DFT results

pre-reaction complex for the gas-phase abstraction reaction Nb(CH3)3Cl2 + CH3 → Nb(CH2)(CH3)2Cl2 + CH4, doublet spin state | ωB97M-V//ωB97X-D3(BJ) (remark: not checked against measurements) | ΔH_298 with respect to the isolated reactants -2.4 kJ mol⁻¹
NH2/NH-terminated β-Si3N4(0001) (6.0 NH2 nm⁻², 6.0 NH nm⁻²), those unreacted N-H bonds that were held in place (21 per cell) around the step N-H* + RuCp2 → N-Ru(C5H5)* + CpH, supercell cross-section 1.5 nm² | finite-field PBEsol (remark: not checked against measurements; each bond is taken as a local mode) | total infrared stretching intensity before the reaction step, polarised perpendicular to the surface 231 km/mol